Computed values

beta-Ga2O3, S_{O}-V_{O} complex, O sites: CN = 3 to Ga, d_avg = 1.91 Å, and CN = 4 to Ga, d_avg = 2.01 Å, M = 0 μB (q = +2), 1 μB (q = +1), metastable at q = +1
functional: HSE06 + one-dimensional multiphonon theory
remark: one charge is never the lowest (negative U); from an extrapolated curve; such values missed their lab check badly, and real capture can be far faster
direct NMP electron capture cross section, 150 K, charge state +2: 9.3e-15 cm²

sphalerite-type CdTe, V_{Te} center, spin state with total moment 1 μB for defect charge +1 and 0 μB for defect charge 0
functional: HSE06 + one-dimensional multiphonon theory
remark: one charge is never the lowest (negative U); one vibration describes it poorly; such values missed their lab check badly, and real capture can be far faster
direct NMP electron capture cross section, 150 K, charge state +1: 1.3e-13 cm²
direct NMP hole capture cross section, 300 K, charge state 0: 1.9e-14 cm²
direct NMP hole capture cross section, 150 K, charge state 0: 3.7e-14 cm²
direct NMP hole capture cross section, 450 K, charge state 0: 1.3e-14 cm²
C_p (300 K, direct multiphonon capture, defect charge q = 0 before capture): 2.6e-07 cm³/s
activation energy of the hole capture cross section near 300 K for charge state 0: -0.02 eV